Relaxed structures from a DFT study of the reaction Al(C2H5)3* → Al(C2H5)2* + C2H5* on Al-terminated γ-TiAl(110) precovered with 3.7 N(CH3)2 per nm²

They can include metastable forms and reference structures, such as a clean host or a free molecule. Learned potentials proposed many of the starting structures, and made any amorphous part.

A slab (Al48C10H30N5Ti36), relaxed in rev-vdW-DF2 with the first 48 atoms held:
129
Lattice="12.1905 0 0 -4.0635 11.2331 0 0 0 27.5" pbc="T T F"
Al 0 1.404 6
Al 4.064 1.404 6
Al 8.127 1.404 6
Al 0 4.212 6
Al 4.064 4.212 6
Al 8.127 4.212 6
Al 0 7.021 6
Al 4.064 7.021 6
Al 8.127 7.021 6
Al 0 9.829 6
Al 4.064 9.829 6
Al 8.127 9.829 6
Ti 2.032 0 7.404
Ti 6.095 0 7.404
Ti 10.159 0 7.404
Ti 2.032 2.808 7.404
Ti 6.095 2.808 7.404
Ti 10.159 2.808 7.404
Ti -2.032 5.617 7.404
Ti 2.032 5.617 7.404
Ti 6.095 5.617 7.404
Ti -2.032 8.425 7.404
Ti 2.032 8.425 7.404
Ti 6.095 8.425 7.404
Al 0 1.404 8.808
Al 4.064 1.404 8.808
Al 8.127 1.404 8.808
Al 0 4.212 8.808
Al 4.064 4.212 8.808
Al 8.127 4.212 8.808
Al 0 7.021 8.808
Al 4.064 7.021 8.808
Al 8.127 7.021 8.808
Al 0 9.829 8.808
Al 4.064 9.829 8.808
Al 8.127 9.829 8.808
Ti 2.032 0 10.212
Ti 6.095 0 10.212
Ti 10.159 0 10.212
Ti 2.032 2.808 10.212
Ti 6.095 2.808 10.212
Ti 10.159 2.808 10.212
Ti -2.032 5.617 10.212
Ti 2.032 5.617 10.212
Ti 6.095 5.617 10.212
Ti -2.032 8.425 10.212
Ti 2.032 8.425 10.212
Ti 6.095 8.425 10.212
Al 0.003 1.439 11.643
Al 4.074 1.366 11.619
Al 8.118 1.396 11.587
Al 4.082 4.215 11.623
Al 8.105 4.22 11.592
Al 4.078 7.019 11.603
Al 8.115 7.021 11.616
Al 4.083 9.82 11.6
Al 8.121 9.856 11.614
Al 0.003 4.22 11.676
Al -0.008 7.018 11.676
Al -0.013 9.804 11.664
Ti 10.056 2.828 12.945
Ti 1.988 0.009 13.017
Ti 10.159 0.034 13.029
Ti 2.166 2.815 13.017
Ti 6.075 2.789 13.012
Ti 6.105 5.622 13.004
Ti -2.139 8.42 13.031
Ti 2.101 8.403 12.99
Ti 6.129 8.429 13.018
Ti 2.086 11.188 12.954
Ti 2.094 5.595 13.077
Ti 10.07 5.632 13.073
Al 8.098 1.397 14.3
Al 8.067 4.183 14.306
Al 4.125 7.047 14.311
Al 4.092 9.824 14.317
Al -0.003 1.437 14.445
Al 4.117 1.402 14.425
Al -0.041 6.948 14.446
Al 8.111 9.883 14.351
Al -0.011 4.227 14.453
Al 4.113 4.211 14.647
Al 8.056 6.998 14.688
Al 0.019 9.8 14.718
N -0.15 2.827 15.914
N 4.213 0.147 15.985
H 9.918 2.779 16.049
N 0.055 8.221 15.986
H 2.173 8.175 16.231
H 2.261 11.176 16.185
H -2.054 8.215 16.344
H 2.126 0.253 16.377
H 1.93 2.951 16.358
N 4.257 4.353 16.492
N 7.858 6.97 16.528
H 6.454 8.542 16.573
C 10.794 2.784 16.709
H 6.119 3.384 16.653
H 2.498 5.476 16.668
C 5.457 0.238 16.79
H 9.246 5.425 16.848
C 1.26 8.056 16.83
C 3.079 0.325 16.921
C 0.965 2.915 16.881
C -1.111 8.055 16.884
H 5.615 1.266 17.152
H 10.768 1.873 17.335
C 5.395 3.934 17.275
C 3.383 5.206 17.262
H -1.116 7.032 17.298
H 1.265 7.051 17.286
C 6.993 7.87 17.259
H 3.143 1.311 17.411
H 10.733 3.664 17.374
C 8.538 6.052 17.412
H 0.86 3.828 17.493
H 0.949 2.049 17.566
H 3.885 6.15 17.575
H 5.92 4.805 17.714
H -1.054 8.756 17.734
H 1.265 8.791 17.651
H -0.965 10.789 17.711
H 1.33 10.81 17.669
H 7.835 5.38 17.945
H 6.232 7.319 17.853
H 7.565 8.498 17.979
H 5.095 3.284 18.127
H 3.039 4.708 18.194
H 9.109 6.589 18.2
